Simulation summary

NiPtPd8Bi2 in C2/m, under an applied pressure of 1.5 GPa | r2SCAN | frequency of the lowest Γ-point optical mode (negative values denote imaginary frequencies) 68.71 cm^-1
VPd in Pmma | MACE-MPA-0 (machine-learned potential) | frequency of the lowest Γ-point optical mode (negative values denote imaginary frequencies) 66.70 cm^-1
Al3NAs2 in I-4m2, under an applied pressure of 8 GPa | PBEsol | frequency of the lowest Γ-point optical mode (negative values denote imaginary frequencies) 63.89 cm^-1 | κ_l,avg (300 K) 13.20 W/(m·K) | lattice thermal conductivity κ_⊥ (normal to c) at 300 K 16.90 W/(m·K) | isotropic average of the lattice thermal conductivity tensor at 300 K in the absence of isotopic disorder 13.20 W/(m·K)
Cu2ZnZrS2Te2 in Fmm2, under an applied pressure of 4 GPa | PBEsol | frequency of the lowest Γ-point optical mode (negative values denote imaginary frequencies) 56.33 cm^-1